* Zr3Ti2N5 (R-3m), neutral N interstitial, 40-atom cell: PBE average DOS within approximately ±0.4 eV of the Fermi level 0.360 states/eV per atom
* monoclinic Cd3HgSe3S (#6): Stillinger-Weber (force field) bulk modulus B_0 55 GPa